Computed values

LaZrRh [P4/nmm], element: Zr
functional: r²SCAN
average screening-induced shift of the zirconium 3d5/2 level: 0.09 eV